First-principles data

| Formula | System | Theory | Remark | Result |
|---|---|---|---|---|
| GaP (F-43m) with Sn on 3.12% of the Ga sites (7.7×10²⁰ cm⁻³) | periodic array of neutral dopants, at the undoped r2SCAN lattice, no spin-orbit coupling | LAK on r²SCAN geometries | not checked against measurements; the sampled k-points may miss some valleys | εF − εc for the undoped host with a jellium background at matched electron concentration 0.211 eV |
| InN (P63mc) with Si on 6.25% of the In sites (2.0×10²¹ cm⁻³) | periodic array of neutral dopants, at the undoped r2SCAN lattice, no spin-orbit coupling | TASK on r²SCAN geometries | not checked against measurements | εF − εc for the undoped host with a jellium background at matched electron concentration 2.095 eV |
| InAlP₂ (space group P-4m2) in which Si replaces 6.25% of the Al atoms (6.8×10²⁰ cm⁻³) | ordered alloy, periodic array of neutral dopants, at the undoped r2SCAN lattice, no spin-orbit coupling | HSE06 on r²SCAN geometries | not checked against measurements; the sampled k-points may miss some valleys | εF − εc for the undoped host with a jellium background at matched electron concentration 0.309 eV |
| MgZnO₂ (Pmc21) with Si replacing 6.25% of the Zn atoms, i.e. 1.3×10²¹ Si atoms per cm³ | ordered alloy, periodic array of neutral dopants, at the undoped r2SCAN lattice, no spin-orbit coupling | DFT (r2SCAN) | not checked against measurements | Fermi energy measured from the bottom of the conduction band 1.542 eV |
| MgZnO₂ (Pmc21) with Ga replacing 6.25% of the Zn atoms, i.e. 1.3×10²¹ Ga atoms per cm³ | ordered alloy, periodic array of neutral dopants, at the undoped r2SCAN lattice, no spin-orbit coupling | TASK on r²SCAN geometries | not checked against measurements | EF − EC (rigid-band approximation, undoped host at the same electron concentration) 1.021 eV; rigid-band DOS at EF of the host at the same n-type carrier concentration 2.3e+21 per eV per cm³ |
| bromine-doped In₂O₃ (Ia-3) containing 9.5×10²⁰ cm⁻³ of substitutional Br_O (2.08% of that sublattice) | periodic array of neutral dopants, at the undoped r2SCAN lattice, no spin-orbit coupling | DFT (r2SCAN) | not checked against measurements | EF − EC (rigid-band approximation, undoped host at the same electron concentration) 1.207 eV; rigid-band DOS at EF of the host at the same n-type carrier concentration 1.6e+21 per eV per cm³ |
| InSb (F-43m) with Si on 3.12% of the In sites (4.5×10²⁰ cm⁻³) | periodic array of neutral dopants, at the undoped r2SCAN+rVV10 lattice, no spin-orbit coupling | LAK on r²SCAN geometries | not checked against measurements; the sampled k-points may miss some valleys | εF − εc for the undoped host with a jellium background at matched electron concentration 0.859 eV |
| rutile-phase GeO₂ (space group P42/mnm) with 3.12% of the O atoms replaced by F (2.2×10²¹ cm⁻³) | periodic array of neutral dopants, at the undoped r2SCAN lattice, no spin-orbit coupling | DFT (r2SCAN) | not checked against measurements | Fermi energy measured from the bottom of the conduction band 1.540 eV |
| ZnO (P63mc) with As on 6.25% of the Zn sites (2.6×10²¹ cm⁻³) | periodic array of neutral dopants, at the undoped r2SCAN lattice, site symmetry m, no spin-orbit coupling | HSE06 on r²SCAN geometries | not checked against measurements; the Fermi level is uncertain | Fermi energy measured from the bottom of the conduction band 1.311 eV |
| InGaZnO4 (R3m) with P on 11.1% of the Ga sites (1.4×10²¹ cm⁻³) | crystal with Ga and Zn in separate layers, periodic array of neutral dopants, at the undoped r2SCAN lattice, site symmetry m, no spin-orbit coupling | DFT (r2SCAN) | not checked against measurements; another form is close in energy, and other methods may prefer it | EF − EC (rigid-band approximation, undoped host at the same electron concentration) 1.875 eV; rigid-band DOS at EF of the host at the same n-type carrier concentration 3.1e+21 per eV per cm³ |
| ZnSe (F-43m) with Al on 3.12% of the Zn sites (6.9×10²⁰ cm⁻³) | periodic array of neutral dopants, at the undoped r2SCAN lattice, no spin-orbit coupling | HSE06 on r²SCAN geometries | not checked against measurements; the sampled k-points may miss some valleys | εF − εc for the undoped host with a jellium background at matched electron concentration 1.217 eV |
| GaSb:Sn (F-43m, [Sn] = 1.1×10²¹ cm⁻³, 6.25% of the Ga sublattice) | periodic array of neutral dopants, at the undoped r2SCAN+rVV10 lattice, no spin-orbit coupling | TASK on r²SCAN geometries | not checked against measurements | EF − EC (rigid-band approximation, undoped host at the same electron concentration) 0.700 eV; rigid-band DOS at EF of the host at the same n-type carrier concentration 5.5e+21 per eV per cm³ |
| Ti-doped InGaZnO₄ (R3m, 4% of In sites, 4.9×10²⁰ cm⁻³) | crystal with Ga and Zn in separate layers, periodic array of neutral dopants, at the undoped r2SCAN lattice, no spin-orbit coupling | DFT (r2SCAN) | not checked against measurements | εF − εc for the undoped host with a jellium background at matched electron concentration 0.789 eV |
| cubic ZnS:Al (F-43m) with Al_Zn on 1.56% of Zn sites, 4.0×10²⁰ cm⁻³ | periodic array of neutral dopants, at the undoped r2SCAN lattice, no spin-orbit coupling | DFT (r2SCAN) | not checked against measurements | εF − εc for the undoped host with a jellium background at matched electron concentration 0.733 eV |
| Zn2SnO4 (P4122) with Ce on 12.5% of the Zn sites (3.1×10²¹ cm⁻³) | periodic array of neutral dopants, site beside 4 O, at the undoped r2SCAN lattice, no spin-orbit coupling | TASK on r²SCAN geometries | not checked against measurements | Fermi energy measured from the bottom of the conduction band 1.690 eV |
| hydrogen-doped α-Ga₂O₃ (R-3c), 2.08% O-site substitution, 1.3×10²¹ cm⁻³ | periodic array of neutral dopants, at the undoped r2SCAN lattice, no spin-orbit coupling | DFT (r2SCAN) | not checked against measurements | EF − EC (rigid-band approximation, undoped host at the same electron concentration) 1.280 eV; rigid-band DOS at EF of the host at the same n-type carrier concentration 2e+21 per eV per cm³ |